Simulation summary

With r2SCAN, we obtain for Zr4PdZn in #123 a permittivity at 633 nm (ε1) of -1.2 and a permittivity at 633 nm (ε2) of 25.

With r2SCAN, we obtain for La2Zn in #139 a permittivity at 633 nm (ε1) of -5.0 and a permittivity at 633 nm (ε2) of 25.

With r2SCAN, we obtain for Cu3Ge in #139 a permittivity at 633 nm (ε1) of -15 and a permittivity at 633 nm (ε2) of 12.

Calculations on CaLa2Pd4Al3 in #115 with r2SCAN yield a permittivity at 633 nm (ε1) of -5.1 and a permittivity at 633 nm (ε2) of 13.

With r2SCAN, we obtain for LaMg4Pd2 in P42/mnm a permittivity at 633 nm (ε1) of -8.5 and a permittivity at 633 nm (ε2) of 16.

Calculations on Ta2Mo in Cmcm with r2SCAN yield a permittivity at 633 nm (ε1) of -0.99 and a permittivity at 633 nm (ε2) of 22.

Calculations on Sr2Ag5Zn2 in #123 with r2SCAN yield a permittivity at 633 nm (ε1) of -17 and a permittivity at 633 nm (ε2) of 11.

With r2SCAN, we obtain for Ho2Cu2In in #127 a permittivity at 633 nm (ε1) of -2.0 and a permittivity at 633 nm (ε2) of 16.

Calculations on PtCuZnGa in #216 with r2SCAN yield a permittivity at 633 nm (ε1) of -10 and a permittivity at 633 nm (ε2) of 2.4.

With r2SCAN, we obtain for Pt12In3Ge in #123 a permittivity at 633 nm (ε1) of 7.3 and a permittivity at 633 nm (ε2) of 44.

Calculations on La5YS6 in #12 with r2SCAN yield a permittivity at 633 nm (ε1) of -3.4 and a permittivity at 633 nm (ε2) of 2.1.

Calculations on W2Al in #164 with r2SCAN yield a permittivity at 633 nm (ε1) of 12 and a permittivity at 633 nm (ε2) of 16.

Calculations on Hf3AuC2 in P63/mmc with r2SCAN yield a permittivity at 633 nm (ε1) of -0.78 and a permittivity at 633 nm (ε2) of 21.

Calculations on Er5Sb3 in #62 with r²SCAN+rVV10 yield a permittivity at 633 nm (ε1) of 3.9 and a permittivity at 633 nm (ε2) of 11.

Calculations on TaSe2 in #12 with r²SCAN+rVV10 yield a permittivity at 633 nm (ε1) of -1.0 and a permittivity at 633 nm (ε2) of 12.

Calculations on Li4Tl3Sn in I4/mmm with r2SCAN yield a permittivity at 633 nm (ε1) of -26 and a permittivity at 633 nm (ε2) of 6.6.

With r2SCAN, we obtain for YPd3Au4 in #139 a permittivity at 633 nm (ε1) of 0.51 and a permittivity at 633 nm (ε2) of 18.

With r2SCAN, we obtain for HfZr3 in Pmm2 a permittivity at 633 nm (ε1) of -3.3 and a permittivity at 633 nm (ε2) of 30.

Calculations on LaPd2Bi2 in #11 with r²SCAN+rVV10 yield a permittivity at 633 nm (ε1) of 1.6 and a permittivity at 633 nm (ε2) of 16.

Calculations on YMgCu2 in #38 with r2SCAN yield a permittivity at 633 nm (ε1) of -12 and a permittivity at 633 nm (ε2) of 14.

Calculations on Rb2UPuSe6 in #225 with r²SCAN+rVV10 yield a permittivity at 633 nm (ε1) of 4.2 and a permittivity at 633 nm (ε2) of 3.7.

With r2SCAN, we obtain for CaPd2Al in #194 a permittivity at 633 nm (ε1) of -5.9 and a permittivity at 633 nm (ε2) of 4.1.

With r2SCAN, we obtain for PdPtZn in #8 a permittivity at 633 nm (ε1) of -9.4 and a permittivity at 633 nm (ε2) of 18.

With r2SCAN, we obtain for V4Mn3Co in #47 a permittivity at 633 nm (ε1) of 6.0 and a permittivity at 633 nm (ε2) of 23.